With DFT-r2SCAN, we obtain for CsCu3CdF12 (R3m) a density of 3.99 g/cc, a decomposition energy (negative if stable) of -9 meV atom⁻¹ and a cohesive energy of 3.42 eV atom⁻¹.

Calculations on orthorhombic lithium barium copper selenide Li3BaCuSe3 (Cmme) with r²SCAN+rVV10 yield a density of 4.71 g/cc, a decomposition energy (negative if stable) of 31 meV atom⁻¹ and a cohesive energy of 3.82 eV atom⁻¹.